{"formula": "CuGa2Rh4Y", "sg": "P4/mmm", "case": "neutral Rh_Ga (8-fold site), 32-atom cell", "xc": "HSE06", "density of states N(E) averaged over approximately EF ± 0.4 eV [states/eV per atom]": 0.410}
{"formula": "Ca2Cu4Ge4Y", "sg": "C2/m", "case": "La_Ca, 1 in 6", "xc": "HSE12s", "density of states N(E) averaged over approximately EF ± 0.4 eV [states/eV per atom]": 0.328}
{"formula": "Pb8Te", "sg": "I4/mmm", "xc": "PBEsol", "second-order elastic constant C33 [GPa]": 58.78, "second-order elastic constant C44 [GPa]": 12.94, "VRH Poisson's ratio": 0.443, "speed of sound (longitudinal, polycrystalline) [km s⁻¹]": 2.248, "polycrystalline transverse sound velocity [km s⁻¹]": 0.718, "Debye temperature from elastic constants [K]": 78.39}
{"formula": "Ge4Pd2Pt(11-20) slab", "sg": "R-3m", "case": "5.9 Å film", "xc": "HSE06", "density of states N(E) averaged over approximately EF ± 0.2 eV [states/eV per atom]": 0.276}